Simulation summary

With r²SCAN+rVV10 shifted to the HSE06 gap, we obtain for Rb2CuBr2Cl2 (Cmce) a calculated onset–gap separation (E_onset − E_gap) of 0.28 eV, an energy at which direct absorption first reaches 10 per micrometre of 2.84 eV, a direct contribution to the absorption coefficient at 589 nm of 0.00 per μm and a theoretical maximum power conversion efficiency of a 0.5 μm thick solar cell from direct absorption of 9.8 %. Calculations on KNa3Au2Bi2 (Pm) with r²SCAN+rVV10 shifted to the HSE06 gap yield a calculated onset–gap separation (E_onset − E_gap) of 0.32 eV, an energy at which direct absorption first reaches 10 per micrometre of 1.23 eV, a direct contribution to the absorption coefficient at 589 nm of 52 per μm and a theoretical maximum power conversion efficiency of a 0.5 μm thick solar cell from direct absorption of 18.8 %.